* beta-PtI2 (P21/c), (010) surface, 8.5 Å film: DFT (PBE) (remark: doubtful: it includes the strain energy of another functional's geometry) γ_surf 0.32 J/m²
* NiAs-type CuSn (P6_3/mmc), (10-10) surface, slab thickness = 3.6 Å: r2SCAN meta-GGA (remark: doubtful: it includes the strain energy of another functional's geometry) γ_surf 0.72 J/m²
* KS2Sb (C2/c), (001) surface, slab thickness = 8.8 Å: r2SCAN meta-GGA γ_surf 0.17 J/m²
* Mg2Zn3S5 (R3m), (11-20) surface, 7.7 Å film: DFT (PBEsol) γ_surf 0.52 J/m²